Simulation summary

compound; symmetry; system; method; remark; result
HfTi2C2 (hafnium titanium carbide); R-3m; (01-18) face; r²SCAN; -; work function 3.5 eV
PtTa2O7; C2/c; -; r²SCAN; -; total magnetic moment per atom 0.0 μ_B/atom
Ra7Ba25O32; R-3m; -; r²SCAN; -; cell volume per atom 22 Å^3/atom
MgSnSb2 (magnesium tin antimonide); I-42d; -; HSE06+D3; -; total magnetic moment per atom 0.0 μ_B/atom
Zr2NbC3 (zirconium niobium carbide); Fddd; -; r²SCAN; -; compression modulus 258 GPa
CsTa6Si6N15; P-62m; -; r²SCAN; -; "shear modulus of elasticity 57 GPa; E 149 GPa"
Fe14Ni5Ge10; Amm2; -; r²SCAN; -; cell volume per atom 12 Å^3/atom
Hf2Pb2N (hafnium lead nitride); P-3m1; (0001) face; r²SCAN; on (0001), next to Pb; "DFT-r2SCAN reaction barrier for H2 dissociation starting from the free molecule and clean surface 2.19 eV; H2 dissociation TS energy (r2SCAN) 2.19 eV; energy of dissociatively adsorbed H2 with adjacent fragments, using the r²SCAN functional 2.05 eV"
Ni7PdSi8 (nickel palladium silicide); P-1; (010) face, NSP calculation; r²SCAN; -; surface energy σ 1.8 J/m2
Nb5S8F2; R3m; -; r2SCAN+rVV10; -; compression modulus 40 GPa
WMo2C2O2; R-3m; -; GGA-PBEsol; -; total magnetic moment per atom 0.0 μ_B/atom
Cs2In2SiSe6; I4/mcm; -; r2SCAN+rVV10; -; ΔH_f -1.0 eV atom⁻¹
V-Fe-Ru-Pd compound VFe7RuPd; P4mm; -; r²SCAN; -; theoretical band gap 0.0 eV
CsCuTeS7; P21; -; r2SCAN+rVV10; -; total magnetic moment per atom 0.0 μ_B/atom
Ti-W-Re-Pd compound Ti3W3Re3Pd; P4/mmm; (103) face; r²SCAN; -; surface energy σ 3.0 J/m2
TaSbO4F2; P-3m1; -; r²SCAN; -; ΔH_f -2.5 eV atom⁻¹
LiZr2N3 (lithium zirconium nitride); C2/c; -; r²SCAN; -; "hydrogenic donor ionization energy E_D 1.6 meV; donor Bohr radius 69.4 angstrom; ε_static (point-charge screening) 62.4"
ScIn(PO4)2; I-4m2; -; HSE; -; "theoretical min. direct gap 5.95 eV; theoretical band gap with SOC 5.95 eV"
U4Zr4P7 (uranium zirconium phosphide); R3m; -; r²SCAN; -; ΔH_f -1.3 eV atom⁻¹
Ni3Ga2Si (nickel gallium silicide); P-3m1; H_i; r²SCAN; -; "binding energy of a single interstitial H atom -1.20 eV; volume change on inserting one H atom 6.3 Å³; net spin moment change of the simulation cell after inserting one hydrogen atom 0.00 μB"
B7O2N5F2; P21; -; r2SCAN+rVV10; -; "E_ST (hole) 0.04 eV; position of the hole polaron level relative to the valence band edge 0.27 eV"
Ca7Nb2O12 (calcium niobium oxide); P2/c; (100) face; r²SCAN; may be polar; surface energy σ 1.7 J/m2
GdBiO3 (gadolinium bismuth oxide); R-3; Va_O⁰; r²SCAN; -; M_tot(with vacancy) − M_tot(pristine) 0.00 μB
BaSrTh2Sc4Pt2Ge2N2; Pmma; -; r²SCAN; -; cell volume per atom 22 Å^3/atom